formula  symmetry  theory  distance to the next valence band [eV]
rhombohedral BaAcSbTe  No. 160  r²SCAN+rVV10  0.00
orthorhombic CsSrAlSe3  No. 63  r²SCAN+rVV10  0.00
AgCuCdSiTe4  I-4  r²SCAN+rVV10  0.00
tetragonal KTeOF3  No. 86  r²SCAN  0.00
orthorhombic Cs2AgCaBr5  No. 36  r²SCAN+rVV10  0.00
antifluorite K2O  Fm-3m  r²SCAN  0.00
K3AsO3S  R3c  r²SCAN  0.00
Cs2RbHoCl6  P21/c  r²SCAN+rVV10  0.00
trigonal SnGe2Br6  No. 164  r²SCAN+rVV10  0.27
CaMgSi2O6  C2/c  r²SCAN  0.00
monoclinic C10H13N3O7  No. 4  r²SCAN+rVV10  0.00
ScNbRh2Bi2  Pmn21  r²SCAN  0.18
rhombohedral CsClF6  No. 166  r²SCAN  1.50
tetragonal CsKCaBr4  No. 107  r²SCAN+rVV10  0.00
monoclinic C12H18Br2  No. 14  r²SCAN+rVV10  0.00
orthorhombic NaLa2GaS5  No. 36  r²SCAN  0.20
monoclinic RbKAgBr3  No. 11  r²SCAN+rVV10  0.00
KNaPdF6  P312  r²SCAN  0.01
Zr2CoIrSb2  Pm  r²SCAN  0.00
Cs3NaZn2Cl8  P-3m1  r²SCAN+rVV10  0.00
monoclinic LiTl3Cl6  No. 14  r²SCAN+rVV10  0.00
orthorhombic C4H9O3ReS  No. 19  r²SCAN+rVV10  0.00
tetragonal BaZnPF  No. 129  r²SCAN  0.00
monoclinic Sr4BiO(PO4)3  No. 11  r²SCAN  0.00
Sr3Sc2Ge3O12  Ia-3d  r²SCAN  0.00
triclinic NH4BeCl3  No. 1  r²SCAN+rVV10  0.05
LiCa2NpN4  I4/mmm  r²SCAN  0.67
Zr3Pd3Sb4  I-43d  r²SCAN  0.00
rhombohedral RaAl2O(BO3)2  No. 155  r²SCAN  0.11
triclinic K4PdP2S8  No. 2  r²SCAN+rVV10  0.03
CdSnO3  Pnma  r²SCAN  0.00
tetragonal Zn2AsCl  No. 122  r²SCAN  0.00